Calculated properties

Task: estimate the r2SCAN+D3(BJ) result for CsRbCa2As2 [No. 99].
Answer: hole mass (harmonic mean over directions) 1.016 m_e

Task: estimate the PET-OMat-S (machine-learned potential) result for W4NiRhAl6 [No. 164].
Answer: volume 14.3 Å³ per atom

Q: What does r2SCAN+rVV10 give for 2H-WSSe [No. 186] (remark: doubtful: it includes the strain energy of another functional's geometry)?
A: The formation energy is -0.78 eV per atom.

Q: What does PBEsol give for Cs4K2SbP [No. 187] (uniaxial [0001] strain of +1%) (remark: doubtful: the gap is so narrow that the bands may be inverted)?
A: The hole mass (harmonic mean over directions) is 1.359 m_e.